DFT results

| Crystal | Case | Functional | Remark | Result |
|---|---|---|---|---|
| SiH4 on Br/Mo(321) at an Br precoverage of 6.3 atoms/nm² | A = 1.11 nm² | rev-vdW-DF2 | the layer rearranges into a higher form than its reference, and a lower one may exist; an adsorbed state may be short-lived; it may split as it lands | adsorbate net charge from Bader charge analysis -0.52 e; change in surface work function after adsorption 0.01 eV; highest unscaled harmonic adsorbate frequency ω_max 2146 cm⁻¹ |
| PH adsorbed on Rh(100) | - | rev-vdW-DF2 | - | adsorbate net charge from Bader charge analysis 0.09 e; ΔΦ upon adsorption (1 adsorbate per 1.16 nm²) -0.15 eV; highest unscaled harmonic adsorbate frequency ω_max 2252 cm⁻¹ |